First-principles data

Calculations on TbP(100) surface (No. 225) with DFT (r2SCAN) yield a work function of 4.04 eV.
Calculations on Sr2BeTiO5 (No. 74) with DFT (r2SCAN) yield a density of 4.87 g/cm³, an energy above competing phases of 59 meV/atom and a cohesive energy of 6.12 eV/atom.
With DFT (r2SCAN), we obtain for the (011) surface of SrCu2SiSe4 (I222) (remark: perhaps lowered by a distortion) a surface energy of 0.34 J/m2.
Calculations on ScSbO3 (No. 148) with r2SCAN+rVV10 yield a density of 4.44 g/cm³, an energy above competing phases of 52 meV/atom and a cohesive energy of 5.74 eV/atom.